When Pb$_{4}$SnS$_{4}$Se (No. 166) (-2% biaxial strain in the (0001) plane) is calculated with r2SCAN, the E(ε) − E(0) is 5.637 meV/atom and the average in-plane stress (tensile positive) is -1.711 GPa.
We ran optPBE-vdW on Ag$_{2}$HgGeTe$_{4}$ (No. 121) (+1% biaxial strain in the (100) plane) and found that its E(ε) − E(0) is 0.659 meV/atom and its average in-plane stress (tensile positive) is 0.328 GPa.
We ran r2SCAN on Ba$_{2}$SrPbPt$_{2}$O$_{6}$ (No. 8) (-1.6% biaxial strain in the (010) plane) and found that its E(ε) − E(0) is 5.374 meV/atom and its average in-plane stress (tensile positive) is -3.364 GPa.
When Ba2Pd2SiGe5 (Amm2) (+1.2% shear strain between [010] and [100]) is calculated with SevenNet-0 (machine-learned potential), the E(ε) − E(0) is 0.124 meV/atom and the shearing stress is 0.147 GPa.
When BeZn$_{3}$S$_{2}$Se$_{2}$ (No. 35) (-0.5% biaxial strain in the (001) plane) is calculated with PBEsol, the E(ε) − E(0) is 0.306 meV/atom and the average in-plane stress (tensile positive) is -0.509 GPa.
When In$_{3}$BN$_{2}$P$_{2}$ (No. 115) (-1.5% biaxial strain in the (001) plane) is calculated with PET-OMAD-S (machine-learned potential), the E(ε) − E(0) is 3.658 meV/atom and the average in-plane stress (tensile positive) is -2.321 GPa.
We ran vdW-DF-cx on Cd3GeI8 (R-3m) (+1% biaxial strain in the (0001) plane) and found that its E(ε) − E(0) is 1.078 meV/atom and its average in-plane stress (tensile positive) is 0.478 GPa.
When PtS (No. 131) (-1.5% uniaxial strain along [100]) is calculated with r2SCAN, the E(ε) − E(0) is 2.180 meV/atom and the uniaxial stress (tension positive) is -2.490 GPa.
When B$_{3}$NP$_{2}$ (No. 44) (-1.5% uniaxial strain along [010]) is calculated with PET-MAD-S 1.6 (machine-learned potential), the E(ε) − E(0) is 3.644 meV/atom and the uniaxial stress (tension positive) is -7.997 GPa.
When SiC (No. 156) (+3% biaxial strain in the (11-20) plane, other dimensions held) is calculated with r2SCAN+D3(BJ)-ATM, the E(ε) − E(0) is 33.26 meV/atom and the average in-plane stress (tensile positive) is 16.30 GPa.
We ran r2SCAN on Ca$_{3}$S$_{2}$Te (No. 164) (-2.25% biaxial strain in the (0001) plane) and found that its E(ε) − E(0) is 8.987 meV/atom and its average in-plane stress (tensile positive) is -2.446 GPa.
When ordered In$_{0.25}$Ga$_{0.25}$Al$_{0.5}$N (No. 38) (-1.5% biaxial strain in the (001) plane, other dimensions held) is calculated with MACE-MPA-0 (machine-learned potential), the E(ε) − E(0) is 6.498 meV/atom and the average in-plane stress (tensile positive) is -5.849 GPa.
We ran r2SCAN on Li2O (Fm-3m) (+2.4% biaxial strain in the (110) plane) and found that its E(ε) − E(0) is 5.573 meV/atom and its average in-plane stress (tensile positive) is 4.470 GPa.
When CaAl$_{2}$Te$_{4}$ (No. 125) (+1% biaxial strain in the (001) plane, other dimensions held) is calculated with SevenNet-l3i5 (machine-learned potential), the E(ε) − E(0) is 1.073 meV/atom and the average in-plane stress (tensile positive) is 0.523 GPa.
When ordered BaTe$_{0.6}$S$_{0.2}$Se$_{0.2}$ (No. 8) (+3.6% shear strain between [001] and [010]) is calculated with r2SCAN, the E(ε) − E(0) is 4.364 meV/atom and the shearing stress is 0.966 GPa.
When beta-As$_{2}$Te$_{3}$ (No. 166) (+1.6% biaxial strain in the (0001) plane, other dimensions held) is calculated with LDA, the E(ε) − E(0) is 5.336 meV/atom and the average in-plane stress (tensile positive) is 1.985 GPa.
We ran PBEsol on AgAlS$_{2}$ (No. 156) (+1% biaxial strain in the (10-10) plane) and found that its E(ε) − E(0) is 1.895 meV/atom and its average in-plane stress (tensile positive) is 1.747 GPa.
We ran PBEsol on ordered Ga$_{0.5}$Al$_{0.5}$N (No. 26) (-1% biaxial strain in the (001) plane) and found that its E(ε) − E(0) is 3.365 meV/atom and its average in-plane stress (tensile positive) is -4.581 GPa.
We ran GFN1-xTB (tight binding) on CuPt-ordered GaP$_{0.5}$As$_{0.5}$ (No. 160) (+0.5% biaxial strain in the (0001) plane) and found that its E(ε) − E(0) is 0.450 meV/atom and its average in-plane stress (tensile positive) is 0.639 GPa.
When wurtzite MgTe (No. 186) (-1% uniaxial strain along [11-20]) is calculated with BLYP, the E(ε) − E(0) is 0.473 meV/atom and the uniaxial stress (tension positive) is -0.393 GPa.
When AgInSn$_{2}$ (No. 123) (+6.75% shear strain between [100] and [001]) is calculated with r2SCAN (remark: doubtful), the E(ε) − E(0) is 1.504 meV/atom.
When KGaSnS$_{4}$ (No. 82) (+0.75% biaxial strain in the (001) plane) is calculated with r2SCAN, the E(ε) − E(0) is 0.432 meV/atom and the average in-plane stress (tensile positive) is 0.324 GPa.
We ran rVV10 on GeAsSe (No. 52) (-1.5% biaxial strain in the (001) plane) and found that its E(ε) − E(0) is 3.073 meV/atom and its average in-plane stress (tensile positive) is -1.268 GPa.
We ran PET-OMAD-S (machine-learned potential) on ordered In$_{0.5}$Ga$_{0.5}$P$_{0.25}$As$_{0.75}$ (No. 160) (+2% biaxial strain in the (10-10) plane) and found that its E(ε) − E(0) is 6.904 meV/atom and its average in-plane stress (tensile positive) is 2.190 GPa.